reaction HI* → H* + I* on N-terminated ε-TaN(10-11)
functional: RPBE//rev-vdW-DF2
remark: not checked against measurements
reaction energy with each species adsorbed separately: -2.45 eV

non-crystalline InGaZnO4, O atom (bonded to 1 In, 1 Ga and 2 Zn; 3.28 Å from the defect) at interstitial H (charge -1; as H on metal; nearest metals Zn at 1.7 Å, Zn at 1.8 Å, Ga at 3.0 Å, Ga at 3.0 Å and Zn at 3.2 Å)
functional: HSE06 on r2SCAN geometries
remark: such values missed their lab check; a learned potential made the glass; usually not the lowest form at this charge; the sign means little, as η is near 1
electric quadrupole coupling constant C_Q of the O-17 nucleus: -3.31 MHz